First-principles data

HSE run on C18H10Cl8CuF4N2S2 in P-1 finished: computed band gap = 3.24 eV
HSE run on BaZnS2 in Pnma finished: computed band gap = 2.79 eV
r²SCAN run on Sc2FeSi2 in P4/mbm finished: computed band gap = 0.00 eV
r²SCAN run on UNpGa in P-1 finished: computed band gap = 0.00 eV
HSE run on KMnScF6 in P-31c finished: computed band gap = 5.71 eV
HSE run on SrCa3Mn4O12 in Pm finished: computed band gap = 2.44 eV
r²SCAN run on SrIn5 in Cmmm finished: computed band gap = 0.00 eV
HSE run on Rb2(SH)Br in P21/m finished: computed band gap = 4.54 eV
HSE run on vanadium(III) oxide (V2O3) in P-1 finished: computed band gap = 2.53 eV [expt.: V2O3 (phase not stated): band gap = 0.66 eV (low-temperature insulating phase)]
HSE run on Ba2SrV2O8 in R-3m finished: computed band gap = 5.38 eV
HSE run on marcasite sodium superoxide finished: computed band gap = 2.64 eV
HSE run on Y2BiO5 in P21/c finished: computed band gap = 0.00 eV
r²SCAN run on MoCr3Ga2C2 in P3m1 finished: computed band gap = 0.00 eV
HSE run on C18H30F2O2P2 in P-1 finished: computed band gap = 3.98 eV
r²SCAN+rVV10 run on In3ICl2 in I4/mmm finished: computed band gap = 0.66 eV
r²SCAN run on Mg3MnN3 in P63/mmc finished: computed band gap = 1.01 eV
r²SCAN+rVV10 run on K4CdP2 in R-3m finished: computed band gap = 1.14 eV
r²SCAN run on Tl3(B12H12)Cl in R-3m finished: computed band gap = 4.40 eV
HSE run on FeRh2Se4 in Cm finished: computed band gap = 0.31 eV
HSE run on TbTmH2Br4 in P-6m2 (remark: 4f levels left out) finished: computed band gap = 4.59 eV
HSE run on Rb4H2BrCl in P2/m finished: computed band gap = 4.40 eV
r²SCAN run on Ti3Rh4As4 in Pm finished: computed band gap = 0.00 eV
HSE run on Pr2SiO4(CO3) in P-1 (remark: 4f levels left out) finished: computed band gap = 6.30 eV
HSE run on Rb4UBr7 in C2/m finished: computed band gap = 2.65 eV